We ran r²SCAN on HSE06 geometries on a native N interstitial complexed with Y substituting for Al in wurtzite AlN (charge +2, spin 1/2, about C1 symmetry, nucleus: N with 4 Al at 1.86 to 1.89 Å, 2.69 Å from the atom with the most spin) (remark: in a test radical the isotropic part was over 25% off the all-electron value) and found that its ¹⁴N Fermi contact hyperfine constant is 9.51 MHz and its ¹⁴N dipolar HFCC A_dip (A∥ = A_iso + 2A_dip) is 3.03 MHz.